Computed values

With AMSET without the carriers' screening of phonons (r2SCAN's bands fitted to HSE06's, with spin-orbit coupling), we obtain for tetradymite-type Sb2Te2S (R-3m) (temperature: 600, bands: hse06, carriers: holes, doping: 19) a share of polar phonons in the pure crystal's scattering of holes at 600 K of 93 %, a rate at which polar phonons scatter holes in the pure crystal at 600 K of 89.6 per ps, a conductivity with 10¹⁹ holes per cm³ at 600 K by AMSET of 78 S/cm and a Seebeck coefficient with 10¹⁹ holes per cm³ at 600 K by AMSET of 281 μV/K.
Calculations on tetragonal lithium mercury tin telluride Li2HgSnTe4 (I-42m) with AMSET without the carriers' screening of phonons (r2SCAN's bands fitted to HSE06's, with spin-orbit coupling) yield a share of polar phonons in the pure crystal's scattering of holes at 600 K of 96 %, a ratio of the best axis's peak power factor with holes at 600 K by AMSET to the worst axis's at that doping of 1.1, a peak power factor with holes at 600 K by AMSET along the best axis of 8.9 μW/(cm K²), a conductivity with 10¹⁹ holes per cm³ at 600 K by AMSET of 21 S/cm and a mobility with 10¹⁹ holes per cm³ at 600 K by AMSET of 13 cm²/(V s).
Calculations on tetragonal Sr3ZnON2 (P4/mmm) with AMSET without the carriers' screening of phonons (r2SCAN's bands fitted to HSE06's, with spin-orbit coupling) yield a share of polar phonons in the pure crystal's scattering of holes at 600 K of 98 %, a ratio of the best axis's peak power factor with holes at 600 K by AMSET to the worst axis's at that doping of 38.2, a peak power factor with holes at 600 K by AMSET along the best axis of 5.8 μW/(cm K²), a conductivity with 10¹⁹ holes per cm³ at 600 K by AMSET of 5 S/cm and a mobility with 10¹⁹ holes per cm³ at 600 K by AMSET of 3 cm²/(V s).
With AMSET without the carriers' screening of phonons (r2SCAN's bands fitted to HSE06's, with spin-orbit coupling), we obtain for Ga2SbP (I-42d) a share of polar phonons in the pure crystal's scattering of holes at 600 K of 84 %, a ratio of the best axis's peak power factor with holes at 600 K by AMSET to the worst axis's at that doping of 1.0, a peak power factor with holes at 600 K by AMSET along the best axis of 40.6 μW/(cm K²), a conductivity with 10¹⁹ holes per cm³ at 600 K by AMSET of 142 S/cm and a mobility with 10¹⁹ holes per cm³ at 600 K by AMSET of 89 cm²/(V s).
Calculations on tetragonal mercury beryllium sulfide HgBeS2 (I-42d) with AMSET without the carriers' screening of phonons (r2SCAN's bands fitted to HSE06's, with spin-orbit coupling) yield a share of polar phonons in the pure crystal's scattering of holes at 600 K of 98 %, a ratio of the best axis's peak power factor with holes at 600 K by AMSET to the worst axis's at that doping of 1.1, a peak power factor with holes at 600 K by AMSET along the best axis of 10.0 μW/(cm K²), a conductivity with 10¹⁹ holes per cm³ at 600 K by AMSET of 7 S/cm and a mobility with 10¹⁹ holes per cm³ at 600 K by AMSET of 4 cm²/(V s).
Calculations on rhombohedral scandium indium sulfide Sc3InS6 (R3) with AMSET without the carriers' screening of phonons (r2SCAN's bands fitted to HSE06's, with spin-orbit coupling) yield a share of polar phonons in the pure crystal's scattering of holes at 600 K of 98 %, a ratio of the best axis's peak power factor with holes at 600 K by AMSET to the worst axis's at that doping of 1.3, a peak power factor with holes at 600 K by AMSET along the best axis of 8.0 μW/(cm K²), a conductivity with 10¹⁹ holes per cm³ at 600 K by AMSET of 10 S/cm and a mobility with 10¹⁹ holes per cm³ at 600 K by AMSET of 6 cm²/(V s).
With AMSET without the carriers' screening of phonons (r2SCAN's bands fitted to HSE06's, with spin-orbit coupling), we obtain for rhombohedral ZnGaAsS (R3m) a share of polar phonons in the pure crystal's scattering of holes at 600 K of 94 %, a ratio of the best axis's peak power factor with holes at 600 K by AMSET to the worst axis's at that doping of 18.5, a peak power factor with holes at 600 K by AMSET along the best axis of 20.0 μW/(cm K²), a conductivity with 10¹⁹ holes per cm³ at 600 K by AMSET of 59 S/cm and a mobility with 10¹⁹ holes per cm³ at 600 K by AMSET of 37 cm²/(V s).
With AMSET without the carriers' screening of phonons (r2SCAN's bands fitted to HSE06's, with spin-orbit coupling), we obtain for hexagonal lutetium zinc nitride LuZn3N3 (P6_3/mmc) a share of polar phonons in the pure crystal's scattering of holes at 600 K of 97 %, a ratio of the best axis's peak power factor with holes at 600 K by AMSET to the worst axis's at that doping of 21.6, a peak power factor with holes at 600 K by AMSET along the best axis of 10.5 μW/(cm K²), a conductivity with 10¹⁹ holes per cm³ at 600 K by AMSET of 15 S/cm and a mobility with 10¹⁹ holes per cm³ at 600 K by AMSET of 10 cm²/(V s).
With AMSET without the carriers' screening of phonons (r2SCAN's bands fitted to HSE06's, with spin-orbit coupling), we obtain for monoclinic copper magnesium indium telluride CuMgInTe3 (Cm) a share of polar phonons in the pure crystal's scattering of holes at 600 K of 95 %, a ratio of the best axis's peak power factor with holes at 600 K by AMSET to the worst axis's at that doping of 3.0, a peak power factor with holes at 600 K by AMSET along the best axis of 27.4 μW/(cm K²), a conductivity with 10¹⁹ holes per cm³ at 600 K by AMSET of 40 S/cm and a mobility with 10¹⁹ holes per cm³ at 600 K by AMSET of 25 cm²/(V s).
Calculations on AgInTeSe (I212121) with AMSET without the carriers' screening of phonons (r2SCAN's bands fitted to HSE06's, with spin-orbit coupling) yield a share of polar phonons in the pure crystal's scattering of holes at 600 K of 91 %, a ratio of the best axis's peak power factor with holes at 600 K by AMSET to the worst axis's at that doping of 1.1, a peak power factor with holes at 600 K by AMSET along the best axis of 14.0 μW/(cm K²), a conductivity with 10¹⁹ holes per cm³ at 600 K by AMSET of 35 S/cm and a mobility with 10¹⁹ holes per cm³ at 600 K by AMSET of 22 cm²/(V s).
With AMSET without the carriers' screening of phonons (r2SCAN's bands fitted to HSE06's, with spin-orbit coupling), we obtain for chalcopyrite lithium gallium telluride a share of polar phonons in the pure crystal's scattering of holes at 600 K of 96 %, a ratio of the best axis's peak power factor with holes at 600 K by AMSET to the worst axis's at that doping of 1.1, a peak power factor with holes at 600 K by AMSET along the best axis of 11.5 μW/(cm K²), a conductivity with 10¹⁹ holes per cm³ at 600 K by AMSET of 28 S/cm and a mobility with 10¹⁹ holes per cm³ at 600 K by AMSET of 17 cm²/(V s).
With AMSET without the carriers' screening of phonons (r2SCAN's bands fitted to HSE06's, with spin-orbit coupling), we obtain for ilmenite-type TiSnO3 (R-3) a share of polar phonons in the pure crystal's scattering of holes at 600 K of 96 %, a ratio of the best axis's peak power factor with holes at 600 K by AMSET to the worst axis's at that doping of 1.7, a peak power factor with holes at 600 K by AMSET along the best axis of 2.8 μW/(cm K²), a conductivity with 10¹⁹ holes per cm³ at 600 K by AMSET of 34 S/cm and a mobility with 10¹⁹ holes per cm³ at 600 K by AMSET of 21 cm²/(V s).